Simulation summary

Formula  Symmetry  System  Functional  Remark  Result
calcium niobium oxide (CaNb2O4)  #57  -  r²SCAN with independent particles and HSE06's gap, where absorption reaches 1 per μm  by direct transitions alone, 0.24 eV above the indirect gap  optical absorption edge taken at α = 1 μm⁻¹ 2.38 eV
niobium vanadium oxide (Nb2V4O9)  #165  -  r²SCAN+U with independent particles and r²SCAN+U's gap, where absorption reaches 1 per μm  -  optical absorption edge taken at α = 1 μm⁻¹ 1.10 eV
cesium niobium molybdenum telluride (Cs3Nb3MoTe8)  #194  -  r²SCAN+rVV10 with independent particles and HSE06's gap, where absorption reaches 1 per μm  0.42 eV above the gap  optical absorption edge taken at α = 1 μm⁻¹ 1.34 eV
Sn23O44  P2/m  gap: G0W0, wavelength: 589, thickness: 500  r²SCAN with independent particles and G0W0's gap, where absorption reaches 1 per μm  by direct transitions alone, 1.91 eV above the indirect gap  optical absorption edge taken at α = 1 μm⁻¹ 3.90 eV
Rb2Te2  Pbam  -  r²SCAN+rVV10 with independent particles and HSE06's gap, where absorption reaches 1 per μm  by direct transitions alone, 0.39 eV above the indirect gap  optical absorption edge taken at α = 1 μm⁻¹ 1.30 eV
CaDy14ZrSe6S18  #5  gap: G0W0, wavelength: 589, thickness: 500  r²SCAN with independent particles and G0W0's gap, where absorption reaches 1 per μm  by direct transitions alone, 0.96 eV above the indirect gap  optical absorption edge taken at α = 1 μm⁻¹ 2.68 eV
GeSe  #12  -  r²SCAN with independent particles and HSE06's gap, where absorption reaches 1 per μm  by direct transitions alone, 0.75 eV above the indirect gap  optical absorption edge taken at α = 1 μm⁻¹ 1.63 eV
DyZrNS2  #12  gap: G0W0, wavelength: 589, thickness: 500  r²SCAN with independent particles and G0W0's gap, where absorption reaches 1 per μm  0.66 eV above the gap  optical absorption edge taken at α = 1 μm⁻¹ 3.16 eV
ordered InTa0.5Nb0.5O3  #146  -  r²SCAN with independent particles and HSE06's gap, where absorption reaches 1 per μm  by direct transitions alone, 0.75 eV above the indirect gap  optical absorption edge taken at α = 1 μm⁻¹ 2.95 eV
lithium vanadium tungsten sulfide (LiVWS4)  #51  -  r²SCAN+rVV10 with independent particles and HSE06's gap, where absorption reaches 1 per μm  by direct transitions alone, 0.33 eV above the indirect gap  optical absorption edge taken at α = 1 μm⁻¹ 1.52 eV
Ta2VO6  P42/mnm  -  an independent-particle absorption spectrum (r²SCAN, shifted to HSE06's gap)  -  optical absorption edge taken at α = 1 μm⁻¹ 1.61 eV; long-wavelength birefringence in the independent-particle approximation 0.199; static refractive index in the independent-particle approximation 2.61; IPA optical dielectric constant 6.81; photovoltaic efficiency limit for an absorber thickness of 50 nm 20.5 %; calculated energy of the absorption threshold above the fundamental gap 0.13 eV
LiAu  F-43m  -  an independent-particle absorption spectrum (r²SCAN, shifted to G0W0's gap)  by direct transitions alone, 0.75 eV above the indirect gap  optical absorption edge taken at α = 1 μm⁻¹ 3.43 eV
wurtzite GaN  #186  -  r²SCAN with independent particles and HSE06's gap, where absorption reaches 1 per μm  -  optical absorption edge taken at α = 1 μm⁻¹ 3.23 eV
zinc gallium telluride (Zn9Ga4Te11)  #6  -  r²SCAN+rVV10 with independent particles and HSE06's gap, where absorption reaches 1 per μm  -  optical absorption edge taken at α = 1 μm⁻¹ 0.96 eV
potassium niobium oxide (KNbO2)  #194  -  r²SCAN with independent particles and HSE06's gap, where absorption reaches 1 per μm  by direct transitions alone, 0.40 eV above the indirect gap  optical absorption edge taken at α = 1 μm⁻¹ 2.28 eV
barium lead zirconium oxide (Ba2Pb2ZrO6)  #148  -  r²SCAN with independent particles and HSE06's gap, where absorption reaches 1 per μm  by direct transitions alone, 0.47 eV above the indirect gap  optical absorption edge taken at α = 1 μm⁻¹ 3.56 eV
CrNbO4  I41md  gap: HSE06, wavelength: 193, thickness: 500  r²SCAN+U with independent particles and HSE06's gap, where absorption reaches 1 per μm  by direct transitions alone, 0.23 eV above the indirect gap  optical absorption edge taken at α = 1 μm⁻¹ 3.81 eV
sodium silver fluoride (NaAgF4)  #140  gap: G0W0, wavelength: 193, thickness: 500  r²SCAN with independent particles and G0W0's gap, where absorption reaches 1 per μm  by direct transitions alone, 0.29 eV above the indirect gap  optical absorption edge taken at α = 1 μm⁻¹ 5.48 eV
lanthanum molybdenum oxide (La5Mo2O12)  #5  -  r²SCAN+U with independent particles and r²SCAN+U's gap, where absorption reaches 1 per μm  by direct transitions alone, 0.11 eV above the indirect gap  optical absorption edge taken at α = 1 μm⁻¹ 1.52 eV
In2GaSiS3  #164  -  r²SCAN with independent particles and HSE06's gap, where absorption reaches 1 per μm  -  optical absorption edge taken at α = 1 μm⁻¹ 1.67 eV
gallium selenide (GaSe)  #164  -  r²SCAN with independent particles and HSE06's gap, where absorption reaches 1 per μm  -  optical absorption edge taken at α = 1 μm⁻¹ 1.77 eV
LaSb3Te7Se2  #20  gap: HSE06, wavelength: 589, thickness: 50  r²SCAN with independent particles and HSE06's gap, where absorption reaches 1 per μm  by direct transitions alone, 0.11 eV above the indirect gap  optical absorption edge taken at α = 1 μm⁻¹ 1.29 eV
Ge2SiH2SeCl2  #14  -  r²SCAN with independent particles and HSE06's gap, where absorption reaches 1 per μm  -  optical absorption edge taken at α = 1 μm⁻¹ 1.87 eV
Ge5As4P25  #2  gap: HSE06, wavelength: 589, thickness: 500  r²SCAN+rVV10 with independent particles and HSE06's gap, where absorption reaches 1 per μm  -  optical absorption edge taken at α = 1 μm⁻¹ 0.90 eV